Within r2SCAN, a Ga atom (bonded to 4 O; to 5 O without the defect; 3.88 Å from the defect) at interstitial H (charge -1; as H on metal; nearest metals Zn at 1.7 Å, Zn at 1.8 Å, In at 2.2 Å, Zn at 2.5 Å and In at 3.2 Å) in amorphous form of InGaZnO4 (remark: such values missed their lab check; a learned potential made the glass; usually not the lowest form at this charge) is found to have a quadrupole interaction constant C_Q of the ⁷¹Ga nucleus of -22.9 MHz and a quadrupolar asymmetry parameter η_Q of 0.24.